Calculated properties

mozartite CaMnSiO₄(OH) / r2SCAN+U / net magnetization: 0.50 T
Mn₃Fe₂Ti(PO₄)₆ (P1) / r2SCAN+U / net magnetization: 0.30 T
CuZrVS4 (Imma) / DFT (r2SCAN) / net magnetization: 0.18 T / spin polarization at the Fermi level: 100 %
Tl2CuCrSe4 (C2/c) / r2SCAN+rVV10 / net magnetization: 0.057 T / spin polarization at the Fermi level: 100 %
FeCoPt₃ (P2₁/m) / DFT (r2SCAN) / net magnetization: 1.07 T / spin polarization at the Fermi level: -22 %
Ba₄SnSb (I4₁/amd) / DFT (r2SCAN) / net magnetization: 0.038 T / spin polarization at the Fermi level: 44 %
LaTa2Fe9 (R-3m) / DFT (r2SCAN) / net magnetization: 1.27 T / spin polarization at the Fermi level: -9 %
LaZrNi₁₀ (Pmmm) / DFT (r2SCAN) / net magnetization: 0.24 T / spin polarization at the Fermi level: -49 %